Simulation summary

compound & symmetry & case & theory & remark & result \\
\hline
the gas-phase dissociative ionization e⁻ + GeH2(iBu) → GeH(iBu)⁺ + H + 2 e⁻ & - & - & CCSD(T)//ωB97X-D3(BJ) & not checked against measurements & thermochemical threshold energy at 0 K 10.37 eV \\
bcc Mo(110) / 4 atomic planes of hcp Ti(0001) / bcc W(110) junction & - & bottom layer first, 15, 14 and 15 surface cells matched in that order, strain at most 1.2%, close-packed rows parallel & LAK + Landauer transport & the same calculation in r2SCAN missed its lab check on sharp joins of pure metals; an idealized interface & specific resistance 4.26 fΩ m²; mean electron reflection probability (incident from the lower Mo) 83.2 %; mean electron reflection probability (incident from the upper W) 74.2 %; Landauer conductance per area 0.1849 ×10¹⁵ S/m² \\
(2×1) O/Mo(110) surface (1/2 ML O in 3-fold hollows) with an additional 3.6 adsorbed Cl per nm² & - & removal of one surface atom as MoO2Cl2(g), surface unit cell of 1.12 nm² & RPBE//r²SCAN+rVV10 & not checked against measurements; a rebuilt layer, which a real surface needn't reach; an upper bound & removal energy (at the easiest site found, with any ligands taken from the surface) 4.51 eV \\
anatase TiO2 & I41/amd & Fe on Ti's site, charge -1, spin 5/2, about D2d symmetry & HSE06 & - & net spin on all the Fe atoms 4.28 electrons; net spin on all the O atoms 0.62 electrons; net spin on all the Ti atoms 0.10 electrons \\
Al_Hf in an amorphous-HfO2 stack between TiN(001) electrodes carrying 5.2×10¹⁴ additional O per cm² & - & 3.1 Å from the electrode's outer plane at interface 1, in the amorphous HfO2, at a site bonded to 1 N + 7 O, 8.6×10¹³ per cm² & LAK & one site in one model; the defect moves or rebonds away from this site; includes a wider rearrangement of the stack; only its sign was checked against measurements & shift of the electron barrier (positive if the effective work function rises) 0.08 eV \\
OH-terminated amorphous SiO2 (4.1 OH nm⁻²) & - & reaction OH* + MeSH → SMe* + H2O (MeSH = methanethiol), at a gas pressure of 10 Pa, in a 1.45 nm² simulation cell & transition-state theory on rev-vdW-DF2//r²SCAN+rVV10 & this method missed its lab check on sticking probabilities; one patch of a glass that a learned potential made; the adsorbed and transition states count from slightly different forms of the surface; the reference surface relaxed to a lower form; the slab has a lower form & Arrhenius activation energy of the reaction from the adsorbed state (250 °C) 1.62 eV; log10 of the rate constant of the reaction from the adsorbed state in s⁻¹ (250 °C) -4.8 \\
gas-phase oxidative addition Rh(MeCp) + SiH2Cl2 → RhH(SiHCl2)(MeCp) & - & - & ωB97X-D3(BJ) & - & reaction entropy at 298 K and 1 bar -186.1 J/(mol K); zero-point contribution to the reaction enthalpy 5.5 kJ/mol \\
polar orthorhombic (Pca21) ZrO2 with Y on 6.25% of the cation sites and compensating vacancies on 1.56% of the O sites & - & clamped to the polar phase's (001) plane at -2% biaxial strain, in its own lowest orientation, one quasi-random Zr30Y2O63 cell & r²SCAN+rVV10 & - & mean Bader charge of Y 2.24 e; mean Bader charge of Zr 2.68 e; mean Bader charge of O -1.35 e \\